First-principles data

Formula  System  Theory  Remark  Result
non-crystalline InGaZnO₄ formed by cooling at 270 kelvin per picosecond  In atom (neighbours O at 2.07, 2.10, 2.15 and 2.29 Å; nearest metal Zn at 3.16 Å; 2.15 Å from the defect) with the most spin in its sphere at an O vacancy (charge +1; the missing O was bonded to 2 In and 1 Zn; nearest metals Zn at 1.9 Å, In at 2.2 Å, In at 2.5 Å, Zn at 2.8 Å and Zn at 3.1 Å)  r2SCAN  a learned potential made the glass; this form is never the stable one in HSE06  atomic s spin population ρs in the PAW sphere 0.097 electrons; p-orbital spin population in the atom's PAW sphere 0.066 electrons; d-projected spin population within the atomic PAW sphere 0.006 electrons
the gas-phase dissociative electron attachment e⁻ + ReF4 → ReF3⁻ + F  -  ωB97M-V//ωB97X-D3(BJ)  not checked against measurements  thermodynamic threshold (T = 0 K) 2.68 eV
fluorinated (111) surface of cubic bixbyite In₂O₃, 3.4 F atoms/nm²  reaction In* + 3 F* + 2 HBr(g) → In vacancy + InFBr2(g) + 2 HF(g) at a top In atom (originally bonded to 3 O and 3 F), periodic surface cell, 1.78 nm² in area  RPBE//r²SCAN+rVV10  r2SCAN+rVV10 missed its lab check on which materials etch  overall energy of reaction per atom etched 2.28 eV
Si(100)-(2×1), with one H on each dimer atom  reaction SiH4 → SiH3* + H* (opening one of the surface's Si-Si bonds), 1.18 nm² cell, gas at 10 Pa  transition-state theory on r²SCAN+rVV10  this method missed its lab check on sticking probabilities  log10 of the site-normalised net rate (s⁻¹) at 150 °C, parallel reactions not considered -23.6; log10 of the site-normalised net rate (s⁻¹) at 250 °C, parallel reactions not considered -18.6; log10 of the site-normalised net rate (s⁻¹) at 350 °C, parallel reactions not considered -15.2; log10 of the site-normalised net rate (s⁻¹) at 450 °C, parallel reactions not considered -12.7
gaseous trimethylborane (BMe3)  B atom (bonded to 3 C), free molecule  r²SCAN ΔSCF on r²SCAN+rVV10 geometries  -  B 1s CEBE (vs. vacuum, calibrated to one measured line) 195.92 eV; B 1s binding energy shift relative to B bonded to 3 Cl in gas-phase BCl₃ -4.06 eV; ΔBE_initial(B 1s) vs. B bonded to 3 Cl in BCl₃(g) -4.73 eV; screening contribution to the B 1s binding energy shift with respect to B bound to 3 Cl atoms in gaseous BCl₃ 0.67 eV
Ru(CH₂CHCHCH₂)* + O* → Ru(CH₂CHCHCH)* + OH* step on the (101̄5) surface of Ru  -  harmonic transition-state theory on rev-vdW-DF2  this method missed its lab check on barriers  log10(kf/s⁻¹) at 200 °C, per site at unit coverages -5.5; log10(kf/s⁻¹) at 300 °C, per site at unit coverages -2.2; log10(kf/s⁻¹) at 400 °C, per site at unit coverages 0.1; log10 of the reverse reaction rate per site in s⁻¹ at unit coverages and 300 °C -1.2
the gas-phase reaction Ru(C2H5)Cp(CO)2 + cyclo[NHSiH2NHSiH2] → Ru(NHSiH2NHSiH2CH2CH3)Cp(CO)2  second reactant: a molecular model of a silazane ring of two Si; surface modeled: silicon nitride  ωB97X-D3(BJ)  -  Hirshfeld charge at the Ru center of the product 0.39 e; Si Hirshfeld charge (reaction site, product) 0.35 e
substrate-free alpha-Al₂O₃ film (R3̄c corundum) with (011̄2) orientation and 8 layers of cations  indices referred to a 4.8 × 4.8 × 13.0 Å cell, in-plane lattice parameters optimized, as-cut areas used, clean surfaces  r²SCAN+rVV10  the same calculation in HSE06 missed its lab check; the k-mesh can miss a band edge  ionisation energy from the bulk band edge (mean of both faces) 7.28 eV
Al(CH₃)₂Cl* + IrF₆* → Al(CH₃)₂ClF* + IrF₅* on IrAl(110) (Al/Ir termination)  -  rev-vdW-DF2  further bonds break past the saddle  dTS(Ir-F), breaking bond 2.27 Å; dTS(Al-F), forming bond 2.48 Å; TS imaginary mode frequency with a frozen slab (absolute value) 41 1/cm; net Bader charge on the adsorbate in the activated complex -1.88 e; ZPE correction to the forward barrier -0.01 eV
amorphous HfO₂ film on amorphous InGaZnO₄  In atom (bonded to 5 O at 2.13 to 2.33 Å; 0.9 Å into the amorphous InGaZnO4 from the interface) in a stack  r²SCAN ΔSCF on HSE06 geometries  atoms' shifts narrowly missed their lab check; one small model of the interface  In 3d chemical shift from the average binding energy in the bulk-like region of the amorphous InGaZnO₄ 0.16 eV
gas-phase dissociative electron attachment e⁻ + MoCpCl(CO)2 → MoCl(CO)2⁻ + Cp  -  PBE0-D3(BJ)//ωB97X-D3(BJ)  not checked against measurements; a ground state's spin is unsure  thermodynamic threshold (T = 0 K) 1.46 eV
gaseous MoCl2(PMe3)  name: dichloro(trimethylphosphine)molybdenum  ωB97M-V//ωB97X-D3(BJ)  a ground state's spin is unsure  molybdenum 4d content of the orbital containing the added electron in the relaxed negative ion 52 %; chlorine 3p content of the orbital containing the added electron in the relaxed negative ion 17 %; molybdenum 5s content of the orbital containing the added electron in the relaxed negative ion 16 %; added-electron orbital character not attributable to occupied free-atom shells (geometry-optimized anion) 9 %; root-mean-square (RMS) radius of the orbital occupied by the extra electron in the geometry-optimized anion 2.0 Å
gas-phase reaction Si(NMe2)4 + H2S → Si(NMe2)3(SH) + HNMe2  -  CCSD(T)//PBE0-D3(BJ)  not checked against measurements  enthalpy change of the reaction at 298 K 6.8 kJ mol⁻¹
product complex of the vapor-phase ligand redistribution RhCl₃ + Zn(C₂H₅)₂ → Rh(C₂H₅)Cl₂ + Zn(C₂H₅)Cl  2S+1 = 1  PBE0-D3(BJ)//ωB97X-D3(BJ)  not checked against measurements; a ground state's spin is unsure  enthalpy at 298 K with respect to the infinitely separated reactants -344.8 kJ mol⁻¹
interstitial H near the interface of amorphous Al2O3 on amorphous InGaZnO4  2.2 Å into the amorphous InGaZnO4 from interface 2, bonded to 1 O at charge +1, bonded to 1 In at charge -1  r2SCAN  one site in one model; shallow levels aren't counted  equilibrium charge state over the entire bandgap of amorphous InGaZnO₄ 1 e
interstitial Ru in Si-rich a-SiN:H (13 at.% H)  charge +1, Fermi level at the gap centre, ⟨lowest-energy site⟩ averaged over the simulation cells  DD-PBE0 on r²SCAN geometries  not checked against measurements; the glass is a bond-switching model  solution energy (atomic Ru reference) -4.08 eV